Calculated properties

DFT-r2SCAN run on alpha-Al2O3 (R-3c), Be on Al's site, net spin 2 μB at charge +1 and 1 μB at charge 0 finished: generalized coordinate change ΔQ, charge states +1/0 = 1.23 amu^½ Å, maximum displacement of any atom between the q = +1 and q = 0 geometries = 0.11 Å
DD-r²SCAN run on cubic diamond (C), Sn_C–Hᵢ pair, total spin moment of 1 μB in the 0 charge state and 0 μB in the -1 charge state (remark: the pair isn't bound at some charges) finished: generalized coordinate change ΔQ, charge states 0/-1 = 0.85 amu^½ Å, maximum displacement of any atom between the q = 0 and q = -1 geometries = 0.21 Å